First-principles data

formula	symmetry	case	method	result
tetragonal GaN3Sc2	P4/mmm, No. 123	on the lattice of Sc2AlN3	PET-MAD-S 1.6 (machine-learned potential)	second-order elastic constant C44 169.9 GPa; ν_VRH 0.216; polycrystalline longitudinal elastic wave velocity v_l 9.297 km/s; shear sound speed (polycrystalline) 5.596 km/s; θ_D from the mean sound velocity 844.1 K
monoclinic C5Ta4Zr	C2/m, No. 12	+2.4% biaxial strain in the (001) plane	r2SCAN	lattice parameter along the a axis 10.82 Å; lattice parameter b 3.261 Å; lattice constant c 7.764 Å; density 12.26 g/cc; mean distance to the closest neighbouring atom 2.230 Å; min. Zr–1NN distance 2.292 Å